Task: estimate the HSE06 result for tetragonal La4Co2PdAuC2 (#139).
Answer: bulk modulus B0 101 GPa

Task: estimate the HSE06 result for the neutral Pt_{Al} defect (next to 5 Al, 4 Ni and 4 Pt) in tetragonal Co2PtNi2Al5 (#99) (calculated in a cell of 40 atoms).
Answer: density of electronic states g(E) within roughly 0.4 eV on either side of the Fermi level 0.291 states/eV per atom

Q: What does HSE06 give for Ru substituting for Hf in Hf2Si (I4/mcm) (1 in 16)?
A: The substitution energy E_sub is 1.01 eV.

Q: What does PBEsol give for the (100) surface of monoclinic Pd2NiF8 (#12) (13.4-Å-thick slab) (remark: not the ground state)?
A: The density of electronic states g(E) within roughly 0.2 eV on either side of the Fermi level is 0.416 states/eV per atom, the spin polarisation near the Fermi level is -14.50 % and the maximum spin magnetic moment on a single atom is 1.539 μB.